DFT results

formula & case & method & remark & out-of-plane IR intensity per cell [km/mol] \\
\hline
Q³ α-cristobalite SiO2(101) surface (4.9 SiOH nm⁻²) & band of the Si-O stretch of OH bonded to Hf and Si (one mode per cell) at the reacting site before the step O-HfCl3* + glycol → O-HfCl2(OCH2CH2OH)* + HCl (earlier: HfCl4 binds at O-H and loses Cl as HCl), 1.6 nm² supercell & r²SCAN+rVV10 & not checked against measurements; less sure, as it couples to atoms that were held & 27 \\
Si(111), with one OH on each top Si atom & band of the bend of OH bonded to Si (5 modes per cell) at the reacting site before the step O-H* + MoO2Cl2 → O-MoO2Cl* + HCl, 1.2 nm² cell & PBEsol & not checked against measurements; an idealized termination & 130 \\